First-principles data

We ran HSE06 on Hf6MoWCo4 [No. 139] (using the Al6MoWCo4 cell parameters) and found that its theoretical Eg is 0.00 eV.
When CrHfAs2 [P-3m1] (-1% biaxial strain in the (0001) plane) is calculated with r2SCAN, the theoretical Eg is 0.00 eV.
We ran v2-sregTM on AgIrCuAl3 [No. 10] and found that its theoretical Eg is 0.00 eV.
We ran GW (G0W0@HSE06) on MgV2O6 [No. 12] (ε_[100] = -3.6%, uniaxial) (remark: doubtful: a label or description may not fit the structure that was computed) and found that its theoretical Eg is 5.37 eV.